First-principles data

ordered Mg0.25Cd0.75S0.75Se0.25 [Pmm2, No. 25] / MACE-MPA-0 (machine-learned potential) / ΔE vs. Pmmm order: -5.753 meV per atom
ordered Mg0.5Cd0.5B2 [Fmmm, No. 69] / r2SCAN+D4 (remark: doubtful: it includes the strain energy of another functional's geometry) / ΔE vs. Pmmm order: -2.009 meV per atom
Cr2Ru5Rh5 [P4mm], P4mm order with 62% unlike pairs / MS2 (remark: doubtful: it includes the strain energy of another functional's geometry) / ΔE vs. Pmmm order: -8.512 meV per atom
ordered YSc0.5In0.5N2 [Pmm2, No. 25] / PET-OMat-S (machine-learned potential) / ΔE vs. Pmmm order: -15.24 meV per atom
VPdPt [Pmmn, No. 59] / r2SCAN+SOC (remark: doubtful: it includes the strain energy of another functional's geometry) / ΔE vs. Pmmm order: 1.373 meV per atom
ordered Ta2.5Nb2.5Mn [Pmm2, No. 25], Pmm2 chemical order, 41% hetero-pairs / MACE-MPA-0 (machine-learned potential) / ΔE vs. Pmmm order: 0.750 meV per atom
W2NiPt [Cmcm, No. 63] / HSE06 (remark: doubtful: it includes the strain energy of another functional's geometry) / ΔE vs. Pmmm order: 27.37 meV per atom
TaNi3AlGa [Pmm2, No. 25] / MACE-MPA-0 (machine-learned potential) / ΔE vs. Pmmm order: 1.859 meV per atom